Calculations on N_O near the a-SiO₂/a-InGaZnO₄ interface (d = 6.5 Å from interface 1 into a-InGaZnO₄, first shell 1 Ga / 1 In / 1 Zn) with HISS (remark: one site in one model; a metastable level in HSE06; the glass itself may hold the carrier; includes a wider rearrangement of the stack; its depth differs with its charge; the same calculation in HSE06 missed its lab check) yield an ε(+2/+1) − E_VBM, a-InGaZnO₄ of 3.09 eV. With HSE06, we obtain for N_O near the a-Al₂O₃/a-InGaZnO₄ interface (d = 0.6 Å from interface 2 into a-InGaZnO₄, first shell 1 Al / 1 Ga / 1 In) (remark: one site in one model; the glass itself may hold the carrier; this method missed its lab check) an ε(0/-1) − E_VBM, a-InGaZnO₄ of 2.26 eV, an E_CBM(a-InGaZnO₄) − ε(0/-1) of 0.36 eV, an ε(0/-1) − E_VBM, a-Al₂O₃ of 2.14 eV and an E_CBM(a-Al₂O₃) − ε(0/-1) of 3.30 eV. With TASK, we obtain for C_O near the a-HfO₂/a-InGaZnO₄ interface (a-InGaZnO₄ side of interface 1, d = 0.9 Å) (remark: one site in one model; the glass itself may hold the carrier; includes a wider rearrangement of the stack; the same calculation in HSE06 missed its lab check) an ε(0/-2) − E_VBM, a-InGaZnO₄ of 2.41 eV.